Relaxed structures from a DFT study of these cases:
- solid B3S3Br3 (SMILES BrB1SB(Br)SB(Br)S1); molecular crystal
- gaseous B3S3Br3 (SMILES BrB1SB(Br)SB(Br)S1)

They can include metastable forms, forms that only their symmetry keeps from distorting, and reference structures, such as a clean host or a free molecule. Many lattices were held, and may come from another functional.

The crystal (B3S3Br3), relaxed in rev-vdW-DF2 with the lattice free:
{"group": "P2_1/c", "cell": {"a": 13.766, "b": 3.999, "c": 17.846, "beta": 115.71}, "sites": [["B", "4e", 0.1657, 0.5129, 0.2259], ["B", "4e", 0.2393, 0.522, 0.4066], ["B", "4e", 0.3787, 0.7174, 0.8341], ["Br", "4e", 0.0562, 0.0915, 0.6159], ["Br", "4e", 0.2134, 0.0637, 0.0029], ["Br", "4e", 0.4875, 0.0127, 0.6518], ["S", "4e", 0.1298, 0.0968, 0.8088], ["S", "4e", 0.2845, 0.7092, 0.2272], ["S", "4e", 0.3686, 0.709, 0.4301]]}

A free molecule (3 B, 3 Br and 3 S atoms), relaxed in rev-vdW-DF2:
9
pbc="F F F"
Br 3.075 1.01 -1.621
Br -1.1 1.689 3.007
Br -1.975 -2.699 -1.386
S 1.035 1.415 0.727
S 0.577 -0.885 -1.576
S -1.612 -0.53 0.85
B 1.436 0.472 -0.757
B -0.514 0.788 1.404
B -0.922 -1.26 -0.647
